[r²SCAN+U] MgFeScO4 (Imma), absolute temperature 600 K: lattice thermal conductivity κL = 11 W/mK, monoisotopic lattice thermal conductivity = 11 W/mK, lattice thermal conductivity at a grain size of 100 nm = 6.9 W/mK, thermal diffusivity due to phonons = 3.2 mm²/s, volumetric specific heat at constant volume = 3.44 MJ/(m³ K), heat-capacity-weighted anharmonic phonon linewidth as a percentage of frequency = 2.4
[r²SCAN+rVV10] BaCdSbF (P4/nmm): hull distance = 0.0 meV/atom, cohesive energy = 3.86 eV atom⁻¹, ρ = 6.36 g/cm³, E_form (SOC) = -2.047 eV atom⁻¹